[r2SCAN+rVV10] silicon (100) surface (2×1) whose dimers each carry one hydrogen atom and one NH2 group, with all the groups on the same side of the row, surface N atom (bonded to 2 H and Si, and to Al of the adsorbate; donating an H bond to N; 0.1 Å below the adsorbate-free surface's top heavy atom) beside intact adsorbed AlEt3, coverage 0.85 per nm²: minimum N–H bond length = 1.02 Å, length of the longest nitrogen–hydrogen bond = 1.03 Å, interatomic distance between bonded N and Si atoms = 1.82 Å, N–Al(ads) bond length = 2.05 Å, H···N hydrogen-bond length (as donor) = 2.23 Å